Computed values

formula & space group & method & energy of formation [eV/atom] \\
\hline
Ti$_3$CrC$_2$As$_2$ & P3m1 & DFT-r2SCAN & -0.79 \\
NiAu$_5$ intermetallic & C2/m & DFT-r2SCAN & 0.06 \\
yttrium manganese ruthenium phosphide (YMnRuP$_2$) & I$\bar{4}$m2 & DFT-r2SCAN & -1.01 \\
La$_5$Y$_2$Mg intermetallic & Fmm2 & DFT-r2SCAN & -0.01 \\
Sr$_2$Ca$_3$Rh$_2$ intermetallic & C2/m & DFT-r2SCAN & -0.24 \\
strontium manganese oxide (SrMnO$_4$) & P2$_1$/c & r2SCAN+U & -2.02 \\
Y5InSe4 & I4/m & r2SCAN+rVV10 & -1.77 \\
La$_2$IrSn intermetallic & Cmcm & DFT-r2SCAN & -0.82 \\
potassium copper mercury bromide (KCuHgBr$_4$) & P2$_1$/m & r2SCAN+rVV10 & -0.87 \\
rubidium potassium plutonium bromide (Rb$_3$K$_3$PuBr$_8$) & R$\bar{3}$m & r2SCAN+rVV10 & -1.93 \\
niobium cobalt arsenide (Nb$_2$CoAs) & P2$_1$/m & DFT-r2SCAN & -0.45 \\
Mg$_2$ZrCu intermetallic & P4mm & DFT-r2SCAN & -0.06 \\